DFT results

## bare WC(0001), ending in W, recoil ejection of W from the surface, W recoil perpendicular to and away from the surface, outermost site, 3 W–C surface bonds, cell area 0.88 nm², 0 K
r2SCAN meta-GGA results
mean length of its W-C bonds to the surface (before the kick): 2.15 Å
Bader charge of the kicked W (before the kick): 0.61 e
mean Bader charge of the C bonded to it (before the kick): -1.23 e